At the GAM level, the neutral bromine self-interstitial in tetragonal Rb2NaScBr6 (I4/m, no. 87) (30-atom supercell, referenced to the pure elements) (remark: doubtful: it includes the strain energy of another functional's geometry) shows an energy of formation of 1.4 eV.

According to HSE06, a neutral selenium vacancy (next to 3 Hg and 1 Zn) in trigonal Hg2ZnSe3 (P3m1, no. 156) (24-atom supercell, referenced to the pure elements) (remark: doubtful: it includes the strain energy of another functional's geometry) has an energy of formation of 2.2 eV.

According to WC, a neutral As vacancy (next to 2 Ga and 2 In) in In2Ga3AlAs6 (P2) (24-atom cell, from the pure elements) (remark: doubtful: it includes the strain energy of another functional's geometry) has an energy of formation of 2.5 eV.

According to PBEsol, a neutral Al interstitial in In2GaAl3Sb6 (P-4m2) (24-atom cell, from the pure elements) has an energy of formation of 1.9 eV.

At the PBEsol level, the neutral bismuth self-interstitial in hexagonal Sc10Ga3Bi3 (P-62m, no. 189) (32-atom supercell, referenced to the pure elements) shows an energy of formation of -0.5 eV.

According to r2SCAN, a neutral arsenic-on-boron antisite defect (site 2 of 4) in trigonal Ga2B4As3Sb3 (P3m1, no. 156) (36-atom supercell, referenced to the pure elements) has an energy of formation of 2.2 eV.

At the HSE06 level, a neutral barium vacancy (12-fold site) in tetragonal Ba3Nb2S7 (I4/mmm, no. 139) (24-atom supercell, referenced to the pure elements) (remark: doubtful: it includes the strain energy of another functional's geometry) shows an energy of formation of 5.3 eV.

According to MACE-MPA-0+D3(BJ) (machine-learned potential), a neutral oxygen vacancy (next to 1 Si) in orthorhombic HfSn2SiO8 (Immm, no. 71) (24-atom supercell, referenced to the pure elements) has an energy of formation of 4.2 eV.